Computed values

formula, case, theory, result
"strontium-doped ZrO₂, antipolar orthorhombic phase (Pbca), 3.12% of cation sites doped, 1.56% of oxygen sites vacant as compensation", "epitaxial constraint: polar phase (111), biaxial strain -1%, orientation of lowest energy for this phase, 1 SQS, Zr₃₁SrO₆₃", r2SCAN+rVV10, average Bader charge per Sr atom 1.59 e; average Bader charge per Zr atom 2.68 e; average Bader charge per O atom -1.35 e
Sr-doped polar orthorhombic HfO₂ (Pca2₁) with Sr on 3.12% of cation sites and charge-compensating vacancies on 1.56% of O sites, "(111)-oriented film at -1% biaxial strain, single Hf₃₁SrO₆₃ special quasirandom structure", r2SCAN+rVV10, average Bader charge per Sr atom 1.59 e; average Bader charge per Hf atom 2.72 e; average Bader charge per O atom -1.37 e
"strontium-doped Hf₀.₅Zr₀.₅O₂, monoclinic P21/c polymorph, 3.12% cation-site substitution, 1.56% of O sites vacant as compensation", "epitaxial constraint: polar phase (001), biaxial strain +2%, orientation of lowest energy for this phase, 1 SQS, Zr₁₆Hf₁₅SrO₆₃", r2SCAN+rVV10, average Bader charge per Sr atom 1.59 e; average Bader charge per Hf atom 2.72 e; average Bader charge per Zr atom 2.68 e; average Bader charge per O atom -1.35 e